Computed values

tetragonal AlScCuAgS4 [I-4]
functional: HSE06
remark: doubtful: it includes the strain energy of another functional's geometry
energy of mixing from AgCuAl2S4 and AgCuSc2S4 in the I-42m structure: -4.176 meV/atom